* Ag1 Ca1 F6 Tl1 [P42nm]: r2SCAN meta-GGA number of electrons in occupied 6s states per Tl atom 0.6, occupied Tl 6s band center relative to the valence band maximum -6.90 eV, number of electrons in occupied 6p states per Tl atom 0.5, occupied Tl 6p band center relative to the valence band maximum -4.83 eV, number of electrons in occupied 4d states per Ag atom 9.9, occupied Ag 4d band center relative to the valence band maximum -0.75 eV
* In2 Y3 Zn4 [C2/m]: r2SCAN meta-GGA number of electrons in occupied 5p states per In atom 3.0, occupied In 5p band centre relative to EF -2.20 eV
* KTl2CrBr6 [R-3]: r2SCAN+U+rVV10 V/N 32.0 Å³/atom
* C1 Li2 O7 P1 Tl1 [P21/m]: r2SCAN meta-GGA number of electrons in occupied 3p states per P atom 1.1, occupied P 3p band center relative to the valence band maximum -5.22 eV, number of electrons in occupied 2p states per O atom 4.9, occupied O 2p band center relative to the valence band maximum -3.09 eV
* F6 Fe1 Sr1 [R-3m]: r2SCAN+U interband imaginary permittivity ε″ at 0.5 eV 3.3, interband imaginary permittivity ε″ at 0.75 eV 0.01, interband imaginary permittivity ε″ at 1 eV 0.00, interband imaginary permittivity ε″ at 1.25 eV 0.00, interband imaginary permittivity ε″ at 1.5 eV 0.11, interband imaginary permittivity ε″ at 2 eV 1.1
* Al1 H1 S2 [Pm]: r2SCAN+rVV10 hole mass 19° off [10−1] 1.0 m₀, hole mass 20° off [101] 1.3 m₀, hole effective mass along the b axis 3.3 m₀
* Cu2 H3 K1 [Cmcm]: r2SCAN meta-GGA average net Bader charge per K atom 0.81 e, average net Bader charge per Cu atom 0.21 e, average net Bader charge per H atom -0.41 e
* C1 N3 S4 Y8 [R-3m]: r2SCAN meta-GGA K0 122 GPa